| crystal | case | theory | remark | stable charge q for E_V ≤ E_F ≤ E_C of Si [e] |
|---|---|---|---|---|
| regular Si atom (as a self-trapping site) near the interface of SiO2 on Si(001) (model 2) | 4.9 Å into the amorphous SiO2 from interface 2, at a site bonded to 4 O | DFT-HSE06 | one site in one model; shallow levels aren't counted | 0.00 |